First-principles data

HSE06-D3(BJ)//r2SCAN+rVV10 predicts that the reaction Hf(acac)3* + F* + Hacac(g) → Hf(acac)4* + HF(g) at a top Hf atom (originally bonded to 5 F and 1 O) on amorphous HfO2 with 6.7 F/nm² (surface unit cell of 1.19 nm²) (remark: not checked against measurements; a state may be metastable; crowded by its periodic images; one patch of a glass that a learned potential made; the surface is metastable, as it has a lower form) has a ΔE_rxn for the ligand-uptake step of 0.16 eV.

r2SCAN+rVV10 predicts that the reaction HfBr* + F* + HBr(g) → HfBr2* + HF(g) at the added Hf atom (originally bonded to 6 F) on HfF4 (100) with one HfF4 unit added (surface unit cell of 1.52 nm²) (remark: not checked against measurements) has a ΔE_rxn for the ligand-uptake step of 0.27 eV.